First-principles data

## MgO [Fm-3m], B on Mg's site next to Na on Mg's site, charge +1, spin 1/2, about C1 symmetry, nucleus: B with 3 O at 1.38 to 1.41 Å and 3 Mg at 2.41 to 2.45 Å, part of the defect, 2.96 Å from the atom with the most spin
r2SCAN on HSE06 geometries results
remark: in a test radical the isotropic part was over 25% off the all-electron value
isotropic ¹¹B hyperfine coupling a: 0.02 MHz
axial ¹¹B hyperfine coupling b (A∥ = a + 2b): 0.68 MHz

## BN [F-43m], C on N's site next to a vacancy of N, charge -1, spin 1/2, about Cs symmetry, nucleus: B with 2 N at 1.53 to 1.54 Å and 1 C at 1.56 Å, 2.53 Å from the atom with the most spin
r2SCAN on HSE06 geometries results
remark: in a test radical the isotropic part was over 25% off the all-electron value
isotropic ¹¹B hyperfine coupling a: 83.8 MHz
axial ¹¹B hyperfine coupling b (A∥ = a + 2b): 8.06 MHz

## zinc-blende Si₀.₅Ge₀.₅, B substituting for Si complexed with the F interstitial (B_Si–Fᵢ), an ordered alloy, charge -1, spin 1/2, about C3v symmetry, nucleus: B with 1 F at 1.43 Å and 3 Ge at 2.14 Å, part of the defect, 3.63 Å from the atom with the most spin
r2SCAN on HSE06 geometries results
remark: this charge is never the stable one; probably depends on the cell's size; in a test radical the isotropic part was over 25% off the all-electron value
isotropic ¹¹B hyperfine coupling a: 3.46 MHz
axial ¹¹B hyperfine coupling b (A∥ = a + 2b): 0.90 MHz

## wurtzite AlN [P63mc], B on Al's site next to Ca on Al's site, charge 0, spin 1/2, about Cs symmetry, nucleus: B with 3 N at 1.44 to 1.54 Å, part of the defect, 2.84 Å from the atom with the most spin
r2SCAN on HSE06 geometries results
remark: in a test radical the isotropic part was over 25% off the all-electron value
isotropic ¹¹B hyperfine coupling a: 0.10 MHz
axial ¹¹B hyperfine coupling b (A∥ = a + 2b): 0.43 MHz

## C [Fd-3m], B on C's site next to O on C's site, charge -2, spin 1/2, about C1 symmetry, nucleus: B with 1 O at 1.44 Å and 3 C at 1.57 to 1.61 Å, part of the defect, 2.77 Å from the atom with the most spin
PBEsol on HSE06 geometries results
isotropic ¹¹B hyperfine coupling a: -1.67 MHz
axial ¹¹B hyperfine coupling b (A∥ = a + 2b): 0.96 MHz
quadrupole coupling eQVzz/h of ¹¹B: 1.62 MHz
net spin on the atom (in its Voronoi cell): 0.000 electrons

## 4H-SiC [P6₃mc], B substituting for C complexed with Be substituting for Si (B_C–Be_Si), 4H polytype, charge 0, spin 1/2, on the hexagonal site of Si and the quasi-cubic site of C, about Cs symmetry, nucleus: B with 3 Si at 1.93 to 1.96 Å, part of the defect and with the most spin
HSE06 results
remark: this charge is never the stable one; probably depends on the cell's size; in a test radical the isotropic part was over 25% off the all-electron value
isotropic ¹¹B hyperfine coupling a: -0.22 MHz
axial ¹¹B hyperfine coupling b (A∥ = a + 2b): 12.2 MHz

## Si2N2O [Cmc21], B on Si's site next to F on O's site, charge -1, spin 1/2, about C1 symmetry, nucleus: B with 3 N at 1.47 to 1.49 Å, part of the defect, 3.5 Å from the atom with the most spin
PBEsol on HSE06 geometries results
remark: this charge is never the stable one
isotropic ¹¹B hyperfine coupling a: -0.34 MHz
axial ¹¹B hyperfine coupling b (A∥ = a + 2b): 1.16 MHz
quadrupole coupling eQVzz/h of ¹¹B: 2.99 MHz
net spin on the atom (in its Voronoi cell): 0.026 electrons